According to LDA, Nb2ZrC3 [Immm, #71] has an electronic density of states near the Fermi level (within about 0.2 eV) of 0.328 states/eV per atom.
According to PBEsol, TaCo2In [Fm-3m, #225] (on the lattice of TaRu2In) has an electronic density of states near the Fermi level (within about 0.2 eV) of 0.304 states/eV per atom, an average electron speed at the Fermi level of 3.696 10⁵ m/s, a spin polarization P close to the Fermi level of 70.34 % and a largest on-site spin moment of 1.086 μB.
At the vdW-DF-cx level, ScPt2Ga [I4/mmm, #139] shows an electronic density of states near the Fermi level (within about 0.2 eV) of 0.365 states/eV per atom and an average electron speed at the Fermi level of 2.999 10⁵ m/s.
At the r2SCAN level, Pd2CuSn4 [R-3m] (at 4 GPa) shows an electronic density of states near the Fermi level (within about 0.2 eV) of 0.331 states/eV per atom.
According to HISS, Si5C3Ge2 [I-4m2, #119] has an electronic density of states near the Fermi level (within about 0.2 eV) of 0.070 states/eV per atom.
According to r²SCAN+D3(BJ)-ATM, RhPt3 [P4/mmm, #123] has an electronic density of states near the Fermi level (within about 0.2 eV) of 1.733 states/eV per atom, an average electron speed at the Fermi level of 3.446 10⁵ m/s, a Drude plasma energy ħω_p averaged over directions of 7.653 eV, an unscreened plasma energy in the basal plane of 7.897 eV, an ω_p ∥ c of 7.140 eV and a direction-averaged ρλ of 3.954 10⁻¹⁶ Ω m².
According to N12, FePdPt2 [P4/mmm] (-1.5% uniaxial strain along [110]) has an electronic density of states near the Fermi level (within about 0.2 eV) of 1.157 states/eV per atom, a largest on-site spin moment of 3.032 μB, a strain energy E_s of 2.812 meV atom⁻¹ and a stress along the uniaxial loading direction (positive for tension) of -4.247 GPa.
According to GW (G0W0 from PBEsol), CaLi [Pm-3m, #221] has an electronic density of states near the Fermi level (within about 0.2 eV) of 0.779 states/eV per atom and an average electron speed at the Fermi level of 6.537 10⁵ m/s.
At the PBEsol level, beta-manganese monoboride (+2% biaxial strain in the (100) plane, other dimensions held) shows an electronic density of states near the Fermi level (within about 0.2 eV) of 0.521 states/eV per atom, a spin polarization P close to the Fermi level of 30.35 %, a largest on-site spin moment of 1.855 μB, a strain energy E_s of 13.15 meV atom⁻¹ and a ⟨σ_∥⟩ (tension positive) of 12.73 GPa.
According to vdW-DF-C09, θ-Al2Cu [I4/mcm] has an electronic density of states near the Fermi level (within about 0.2 eV) of 0.342 states/eV per atom.
According to HSE06, Ti2ZnGa [I4/mmm, #139] (on the lattice of Ti2ZnSn) has an electronic density of states near the Fermi level (within about 0.2 eV) of 0.691 states/eV per atom and an average electron speed at the Fermi level of 4.348 10⁵ m/s.
At the SCAN level, ZrRuRhGa [F-43m] (+3.38% shear strain between [110] and [001]) shows an electronic density of states near the Fermi level (within about 0.2 eV) of 0.082 states/eV per atom.
According to BEEF-vdW, CaAuLi [Imm2, #44] (at 6 GPa) has an electronic density of states near the Fermi level (within about 0.2 eV) of 0.463 states/eV per atom.
According to LDA, ZrMgSi [P-6m2, #187] (on the lattice of ZrZnSi) has an electronic density of states near the Fermi level (within about 0.2 eV) of 0.170 states/eV per atom and an average electron speed at the Fermi level of 4.440 10⁵ m/s.
At the LDA level, SrCaAuZn [Amm2, #38] shows an electronic density of states near the Fermi level (within about 0.2 eV) of 0.645 states/eV per atom and an average electron speed at the Fermi level of 4.041 10⁵ m/s.
According to SOGGA, TiIrRhGa [I-4m2] has an electronic density of states near the Fermi level (within about 0.2 eV) of 0.263 states/eV per atom and an average electron speed at the Fermi level of 6.785 10⁵ m/s.
According to r²SCAN+SOC, Ru2CoAl4 [R-3m, #166] (+2% uniaxial strain along [11-20], other dimensions held) has an electronic density of states near the Fermi level (within about 0.2 eV) of 0.503 states/eV per atom.
At the PBEsol level, Zr2Zn3Ga [Pmm2, #25] shows an electronic density of states near the Fermi level (within about 0.2 eV) of 0.518 states/eV per atom, a Voigt–Reuss–Hill shear modulus of 83.64 GPa, a Hill-averaged Young's modulus of 203.9 GPa, a Drude plasma energy ħω_p averaged over directions of 3.435 eV, a direction-averaged ρλ of 16.67 10⁻¹⁶ Ω m² and a Poisson's ratio ν_H in the Hill approximation of 0.219.
According to HSEsol, MgPd5 [P-62m, #189] has an electronic density of states near the Fermi level (within about 0.2 eV) of 0.757 states/eV per atom.
According to r2SCAN, Sc3NiIn2 [P4/mmm, #123] has an electronic density of states near the Fermi level (within about 0.2 eV) of 0.525 states/eV per atom, a spin polarization P close to the Fermi level of 11.62 %, a largest on-site spin moment of 0.415 μB, a Drude plasma energy ħω_p averaged over directions of 4.286 eV, an unscreened plasma energy in the basal plane of 4.457 eV and an ω_p ∥ c of 3.923 eV.
At the HSE06 level, Nb2AlC [R-3m] (-1.5% biaxial strain in the (0001) plane) shows an electronic density of states near the Fermi level (within about 0.2 eV) of 0.480 states/eV per atom, an average electron speed at the Fermi level of 4.885 10⁵ m/s, a strain energy E_s of 7.773 meV atom⁻¹ and a ⟨σ_∥⟩ (tension positive) of -5.650 GPa.
At the PBEsol level, ZrSi2 [Cmcm] (at 6 GPa) shows an electronic density of states near the Fermi level (within about 0.2 eV) of 0.202 states/eV per atom.
At the HSE06 level, YNi2Si2 [I4/mmm] (+2% biaxial strain in the (110) plane) shows an electronic density of states near the Fermi level (within about 0.2 eV) of 0.440 states/eV per atom, a strain energy E_s of 8.525 meV atom⁻¹ and a ⟨σ_∥⟩ (tension positive) of 4.312 GPa.
At the MS1 level, TiMo2TaSi4 [Pmm2, #25] (-3% uniaxial strain along [010]) shows an electronic density of states near the Fermi level (within about 0.2 eV) of 0.473 states/eV per atom, a strain energy E_s of 11.24 meV atom⁻¹ and a stress along the uniaxial loading direction (positive for tension) of -6.989 GPa.
According to HSE06, B2 NiAl [Pm-3m] (+6.75% shear strain between [001] and [110]) has an electronic density of states near the Fermi level (within about 0.2 eV) of 0.298 states/eV per atom, an average electron speed at the Fermi level of 9.780 10⁵ m/s, a strain energy E_s of 20.62 meV atom⁻¹ and a shearing stress (τ) of 8.260 GPa.
According to PBEsol, PdPtAgIn [I4/mmm, #139] has an electronic density of states near the Fermi level (within about 0.2 eV) of 0.294 states/eV per atom, a Voigt–Reuss–Hill shear modulus of 44.92 GPa, a Hill-averaged Young's modulus of 123.3 GPa, a c11 of 218.0 GPa, a c12 of 109.3 GPa and a c13 of 153.0 GPa.
At the BEEF-vdW level, TiWCu [P4/nmm, #129] (+3.6% biaxial strain in the (110) plane, other dimensions held) shows an electronic density of states near the Fermi level (within about 0.2 eV) of 0.580 states/eV per atom, a strain energy E_s of 42.42 meV atom⁻¹ and a ⟨σ_∥⟩ (tension positive) of 11.61 GPa.
At the r2SCAN level, Zr6CO2 [P-31m] shows an electronic density of states near the Fermi level (within about 0.2 eV) of 0.776 states/eV per atom.
At the HSE12 level, ordered Ga0.6In0.4Bi [I-4m2, #119] (+2.4% biaxial strain in the (100) plane) shows an electronic density of states near the Fermi level (within about 0.2 eV) of 0.039 states/eV per atom, a strain energy E_s of 10.02 meV atom⁻¹ and a ⟨σ_∥⟩ (tension positive) of 1.862 GPa.
According to PBEsol, HfWTi2C4 [Pmmm, #47] has an electronic density of states near the Fermi level (within about 0.2 eV) of 0.330 states/eV per atom, a Voigt–Reuss–Hill shear modulus of 214.6 GPa, a Hill-averaged Young's modulus of 517.8 GPa, a Poisson's ratio ν_H in the Hill approximation of 0.207, a polycrystalline longitudinal sound velocity of 7.624 km/s and a transverse acoustic velocity v_T in polycrystalline form of 4.636 km/s.
According to TM, MoNi4 [I4/m] (+1.5% biaxial strain in the (001) plane) has an electronic density of states near the Fermi level (within about 0.2 eV) of 1.012 states/eV per atom.
At the WC level, SrHfAu2 [P4/mmm, #123] shows an electronic density of states near the Fermi level (within about 0.2 eV) of 0.754 states/eV per atom.